{"compound": "bixbyite In2O3", "space_group": "Ia-3", "system": "interstitial Fe, charge +3, 5 unpaired electrons", "method": "DFT (PBEsol)", "remark": "rough, as an atom is too loosely held to be harmonic", "stretching force constant between Fe and O (the 3 nearest O) [eV/Å²]": 5.4, "stretching force constant between Fe and O (the 4th to 6th nearest O) [eV/Å²]": -1.8, "stretching force constant between Fe and In (the nearest In) [eV/Å²]": 6.4}